Compound  Space group  Functional  Result
Ag1 Au2 Cs1 S2  C2/m  PBEsol, with HSE06's band energies  momentum relaxation time of holes 16 fs; hole mobility from full matrix elements, along the best axis 70 cm²/(V s); holes' density-of-states mass on HSE06's bands 0.50 mₑ; size of the Seebeck coefficient with 10¹⁸ holes per cm³, by that model 410 μV/K; weighted hole mobility, the mobility times the density-of-states mass to the power 3/2 20 cm²/(V s); acoustic phonons' share of the holes' resistance, to the nearest 5% 5 %
As2 Ba3 O2 Zn2  R-3m  r2SCAN  density 5.88 g/cm³; energy above competing phases 81 meV/atom; cohesive energy 3.91 eV/atom
Cl1 In1 Se1  Pmmn  r2SCAN+rVV10  formation energy -0.99 eV/atom
MgCdF4  Cmc21  r2SCAN, of the electrons alone, at long wavelengths  refractive index 1.524; birefringence 0.056
La2 Ni12 P5  P21/m  r2SCAN  formation energy -0.71 eV/atom
Al1 As2 Cu1 Li2  Ibam  HSE06 with spin-orbit coupling  calculated band gap 1.13 eV
Cs2TlYBr6  Fm-3m  r2SCAN+rVV10  magnetic moment 0.00 μB/atom
CeCo6Ni6B6  R-3m  r2SCAN  calculated band gap 0.00 eV